## amorphous Al2O3 with 7.2 OH per nm², reaction C2H5S* → C2H4 + S* + H* at a full inhibitor layer of ethanethiol (bound by EtSH + OH* → C2H5S* + H2O; 4.5 per nm²), 1.11 nm² cell
transition-state theory on ωB97M-V//r2SCAN+rVV10 results
remark: r2SCAN+rVV10 missed its lab check on layers' densities and losses; one patch of a glass that a learned potential made; the slab has a lower form; with estimated vibrations
log10 of the forward rate constant in s⁻¹ at 250 °C: -10.8